Computed values

Compound & Space group & Functional & ΔEf [eV per atom] \\
\hline
HfIn₂O₇Si & #8 & GGA-PBEsol & -2.4 \\
Ca6S5 & C2/m & HSE & -2.1 \\